compound	functional	remark	E_exch, barrier for swapping with a top-layer atom [eV]
single Mo adatom on the Cu_0.75Ti_0.25 top layer of Cu(111)	r2SCAN+rVV10	not checked against measurements; the added element's arrangement is assumed	0.672